{"compound": "CoInF₆", "space_group": "R-3", "system": "Pb_In, substituted fraction x = 1/4", "method": "DFT (LDA)", "substitution energy [eV]": 1.79}
{"compound": "Sc3Fe2Cu", "space_group": "P4/mmm", "method": "DFT (r2SCAN)", "remark": "doubtful: the average over energy may be far from the value at the Fermi level itself, and can even change the other way", "density of electronic states g(E) within roughly 0.4 eV on either side of the Fermi level [states/eV per atom]": 0.760}
{"compound": "Ba9Ge4O", "space_group": "C2/m", "system": "neutral Ge vacancy, 28-atom cell", "method": "DFT (r2SCAN)", "mean radial shift ⟨Δr⟩ of the defect's first neighbours (negative if inward) [Å]": 0.118, "maximum change in position of a host atom [Å]": 0.466}
{"compound": "Pb₂SSe", "space_group": "Pmn2₁", "system": "(100) slab, 6.4 Å thick", "method": "DFT (PBEsol)", "CBM depth below vacuum [eV]": 4.00}
{"compound": "D022 Al₃V", "system": "Ge_V, substituted fraction x = 1/9", "method": "DFT (r2SCAN)", "lattice constant a [Å]": 3.782, "lattice parameter c [Å]": 8.232, "⟨d⟩ from the doped site to its 12 NNs [Å]": 2.811, "relative variation of the volume per atom [%]": 1.903}
{"compound": "MgTaIr2", "space_group": "P4/mmm", "system": "(110) surface, 6.3 Å film", "method": "vdW-DF3-opt1", "remark": "doubtful: it includes the strain energy of another functional's geometry", "surface energy [J/m2]": 2.39}
{"compound": "Cs2Te3", "space_group": "Immm", "method": "DFT (LDA)", "mh* (harmonic average over directions) [m_0]": 1.243}
{"compound": "SnPb₄S₄Se", "space_group": "Cm", "system": "(010) slab, 4.2 Å thick", "method": "DFT (r2SCAN)", "ionization potential (IP) [eV]": 4.88}
{"compound": "Rh3Zn", "space_group": "P63/mmc", "system": "neutral Zn vacancy, 24-atom cell, Rh-rich", "method": "MACE-MPA-0 (machine-learned potential)", "formation energy [eV]": 1.78}
{"compound": "SnGa₂Ba₂GeSb₆", "space_group": "Pm", "method": "DFT (r2SCAN)", "formation energy per atom [eV atom⁻¹]": -0.37}
{"compound": "Rh₂AsBi", "space_group": "P2₁/c", "system": "V_Bi⁰, simulation box of 32 atoms", "method": "BEEF-vdW", "density of electronic states g(E) within roughly 0.4 eV on either side of the Fermi level [states/eV per atom]": 0.561}
{"compound": "Co₂Ti₅", "space_group": "C2/c", "system": "Co_Ti⁰ (13-fold site), cobalt-rich, 28 atoms/cell", "method": "DFT (LDA)", "remark": "doubtful: it includes the strain energy of another functional's geometry", "formation energy [eV]": 0.47}
{"compound": "Ga₄Ni₄Ru₃FeMn₄", "space_group": "P-43m", "method": "DFT (PBEsol)", "net magnetization [μB per atom]": 1.00}
{"compound": "Cu₃Ag₅", "space_group": "C2/m", "method": "DFT (PBEsol)", "volume [Å3/atom]": 14.7}
{"compound": "Al₃AgY₃Ge₂", "space_group": "P31m", "system": "V_Y⁰, simulation box of 27 atoms", "method": "DFT (r2SCAN)", "mean radial shift ⟨Δr⟩ of the defect's first neighbours (negative if inward) [Å]": -0.042, "maximum change in position of a host atom [Å]": 0.308}
{"compound": "WAs₂", "space_group": "C2/m", "system": "Kᵢ⁰, arsenic-rich, 36 atoms/cell", "method": "DFT (r2SCAN)", "formation energy [eV]": 7.90}
{"compound": "CsIBrF", "space_group": "I4/mmm", "method": "DFT (LDA)", "remark": "doubtful", "mh* (harmonic average over directions) [m_0]": 1.525}
{"compound": "CaAg2S2", "space_group": "P-3m1", "method": "WC", "remark": "doubtful: it includes the strain energy of another functional's geometry", "formation energy per atom [eV atom⁻¹]": -0.89}
{"compound": "Zn₂NbMg", "space_group": "P4/mmm", "system": "(110) slab, 6.2 Å thick", "method": "DFT (r2SCAN)", "work function φ [eV]": 3.92}
{"compound": "Al₃In₂P₃As₂", "space_group": "Imm2", "method": "DFT (r2SCAN)", "mh* (harmonic average over directions) [m_0]": 0.268}
{"compound": "Ag2Ga2GeO6", "space_group": "C2/m", "method": "revTPSS", "mh* (harmonic average over directions) [m_0]": 1.830}
{"compound": "HgCd₂S₂Se", "space_group": "Cmc2₁", "system": "(100) slab, 6.3 Å thick", "method": "DFT (r2SCAN)", "ionization potential (IP) [eV]": 5.98}
{"compound": "Zn₃Mg₂Se₄Te", "space_group": "R3m", "system": "(11-20) slab, 8.2 Å thick", "method": "HSEsol+SOC", "ionization potential (IP) [eV]": 6.22}
{"compound": "RhIrGe₄", "space_group": "I4₁/amd", "method": "hybrid DFT (HSE06)", "remark": "doubtful: it includes the strain energy of another functional's geometry", "formation energy per atom [eV atom⁻¹]": -0.36}
{"compound": "La₄Sr", "space_group": "I4/mmm", "system": "Ta_Sr, substituted fraction x = 1/5", "method": "DFT (PBEsol)", "lattice constant a [Å]": 3.676, "lattice parameter c [Å]": 25.60, "⟨d⟩ from the doped site to its 12 NNs [Å]": 3.508, "relative variation of the volume per atom [%]": -5.586}
{"compound": "Rh₃Hf₂Y", "space_group": "P4/mmm", "system": "V_Y⁰, vs. pure elements, 24 atoms/cell", "method": "optB88-vdW", "remark": "doubtful: it includes the strain energy of another functional's geometry", "formation energy [eV]": 2.44}
{"compound": "AgPt₄", "space_group": "R-3m", "system": "(10-11) slab, 9.5 Å thick", "method": "hybrid DFT (HSE06)", "work function φ [eV]": 5.28}
{"compound": "LaRb₃Cl₆", "space_group": "C2/m", "system": "(010) slab, 12.0 Å thick", "method": "hybrid DFT (HSE06)", "surface energy [J/m2]": 0.14}
{"compound": "Zn₂MgSrSi₂", "space_group": "P-3m1", "system": "(11-20) slab, 4.2 Å thick", "method": "MS-PBEl", "ionization potential (IP) [eV]": 3.72}
{"compound": "W₆V₇Nb", "space_group": "Pm", "method": "PET-MAD-S 1.6 (machine-learned potential)", "volume [Å3/atom]": 14.9}
{"compound": "GaNb₃C", "space_group": "Cmcm", "method": "DFT (PBEsol)", "formation energy per atom [eV atom⁻¹]": -0.57}
{"compound": "Zr5Ti2N7", "space_group": "I4/mmm", "method": "PET-MAD-S 1.6 (machine-learned potential)", "G_VRH [GPa]": 135.0, "modulus of elasticity (Hill average) [GPa]": 335.4, "elastic stiffness constant C11 [GPa]": 395.5, "elastic stiffness constant C12 [GPa]": 188.6, "elastic stiffness constant C13 [GPa]": 82.89, "elastic stiffness constant C33 [GPa]": 453.8}